DFT results

* Pb6SSe4Te (space group P1), neutral Se vacancy (site 2 of 4), 36-atom cell: r2SCAN meta-GGA mean outward shift of the defect site's first shell of neighbours -0.082 Å, largest shift of a host atom 0.361 Å
* (100)-oriented SrRhGe₃ surface (space group I4mm, no. 107), 4.4 Å film: r2SCAN meta-GGA computed band gap 0.00 eV
* Ge₂Si₅C₅ (space group P3m1, no. 156), gallium-for-silicon substitution (GaSi) (site 3 of 5), 1 in 20: DFT (PBEsol) substitution energy -0.23 eV
* Ga₄Al₂P₃Sb₃ (space group P3m1, no. 156), tin-for-gallium substitution (SnGa) (site 4 of 4), 1 in 12: r2SCAN+D3(BJ) (remark: doubtful) substitution energy 1.02 eV
* PtTeCl₂, neutral platinum-site vacancy (VPt) in a sheet, 32-atom cell: HISS computed widest gap near the Fermi level 1.645 eV, computed gap between filled and empty levels 1.645 eV
* Y₃Zn₂Si₄ (space group C2/m, no. 12), neutral yttrium-on-zinc antisite defect (YZn), 27-atom cell, from the pure elements: HSE06 hybrid DFT (remark: doubtful: it includes the strain energy of another functional's geometry) defect formation energy 3.44 eV
* (010)-oriented Pb₆Se₅Te surface (space group C2/m, no. 12), 13.1 Å film: HSE06 hybrid DFT electron affinity 3.46 eV
* PdAu₆ (space group P4/mmm, no. 123), neutral palladium-site vacancy (VPd), 28-atom cell, Au-rich: r2SCAN+D3(BJ)-ATM defect formation energy 1.03 eV
* LaAuGe (space group P6₃/mmc, no. 194): HSE06 hybrid DFT density of states within about 0.4 eV of the Fermi level 0.388 states/eV per atom
* SrHf2N3 (space group Immm): r2SCAN+SOC density of states within about 0.4 eV of the Fermi level 0.253 states/eV per atom
* Sr₃ScTi₂O₉ (space group P-3m1, no. 164): HSEsol density of states within about 0.4 eV of the Fermi level 0.332 states/eV per atom
* ε-InSe, sheet, 1 layer: GLLB-SC hole mass (harmonic mean over directions) 4.305 m_e
* Ba₂TiSnO₆ (space group Pmm2, no. 25), arsenic-for-oxygen substitution (AsO) (site 1 of 5), 1 in 24: HSE06 hybrid DFT substitution energy 8.06 eV
* (100)-oriented Rh₃Ga surface (space group Pmmn, no. 59), 6.6 Å film: r2SCAN meta-GGA surface energy 1.73 J/m²
* Bi3SbTe6 (space group P21/m), Sn substituting for Bi (site 2 of 3), 1 in 12: r2SCAN-L (remark: doubtful: it includes the strain energy of another functional's geometry) substitution energy 0.36 eV
* (10-10)-oriented La₃CoAl₃Si₂ surface (space group P-62m, no. 189), 6.1 Å film: r2SCAN+rVV10 density of states within about 0.2 eV of the Fermi level 0.782 states/eV per atom
* MoPtPd (space group Imm2), (010) surface, 9.8 Å film: PET-OMAD-S (machine-learned potential) surface energy 2.75 J/m²
* In2AlAsSb2 (space group Pm), neutral Sb-on-In antisite (site 4 of 4), 24-atom cell, from the pure elements: PET-OMat-S (machine-learned potential) defect formation energy 1.14 eV
* SrCuCrS₃ (space group P2₁/m, no. 11), fluorine-for-sulfur substitution (FS) (next to 3 Cr), 8.33% F: PBEsol+DMFT largest lasting moment of a d shell in the paramagnet 3.671 μB, largest instantaneous moment of a d shell 3.817 μB
* (110)-oriented Nb₄Mo surface (space group I4/m, no. 87), 20.6 Å film: optB86b-vdW (remark: doubtful: it includes the strain energy of another functional's geometry) surface energy 2.71 J/m²
* (10-10)-oriented Hf₃RhCo₂Al₃ surface (space group P-62m, no. 189), 17.8 Å film: HSE12s work function 4.00 eV
* (100)-oriented BaIr₂Sn₂ surface (space group P4/nmm, no. 129), 4.5 Å film: TASK (remark: doubtful) work function 2.93 eV
* (110)-oriented MnFe₈ surface (space group I4/mmm, no. 139), 11.8 Å film: SOGGA (remark: doubtful: it includes the strain energy of another functional's geometry) surface energy 3.08 J/m²
* Y₃AsTe₂ (space group P-3m1, no. 164), neutral arsenic-site vacancy (VAs), 54-atom cell: r2SCAN meta-GGA density of states within about 0.4 eV of the Fermi level 0.483 states/eV per atom
* YRh3Sn2 (space group P6mm), neutral Rh-on-Sn antisite, 36-atom cell: vdW-DF3-opt2 density of states within about 0.4 eV of the Fermi level 0.533 states/eV per atom
* Rh2In9 (space group P21/c): r2SCAN meta-GGA computed band gap 0.00 eV
* (010)-oriented IrNi₅ surface (space group Amm2, no. 38), 5.1 Å film: r2SCAN meta-GGA density of states within about 0.2 eV of the Fermi level 0.956 states/eV per atom, spin polarisation near the Fermi level -67.50 %, largest spin moment on one atom 1.152 μB
* (11-20)-oriented Hf₃Ti₂In₃ surface (space group P6₃/mcm, no. 193), 8.2 Å film: HSE06 hybrid DFT computed band gap 0.00 eV
* GaB4P4Sb (space group I-4): r2SCAN meta-GGA lattice constant a 7.650 Å, lattice constant c 4.878 Å
* Cs2SCl4Br2 (space group I4/mmm): HSE06 hybrid DFT mean electron mass 0.66 electron masses
* ordered Cd₀.₂Zn₀.₈Se₀.₈Te₀.₂ (space group Imm2, no. 44): DFT (PBEsol) bulk modulus 59 GPa
* (100)-oriented ordered Na₀.₈Li₀.₂I surface (space group Immm, no. 71), 6.7 Å film: r2SCAN+D4 electron affinity 1.98 eV